DFT results

formula; space group; case; method; result
InGa3N3Sb; Cm; +2.4% biaxial strain in (001), no Poisson relaxation; DFT (r2SCAN); "mean nearest-neighbour (NN) spacing 2.041 Å; min. In–1NN distance 2.179 Å; first-shell In bond distance (max.) 2.445 Å"
Ca2Al3GaSe8; Pm; -; hybrid DFT (HSE06); computed electronic band gap 3.52 eV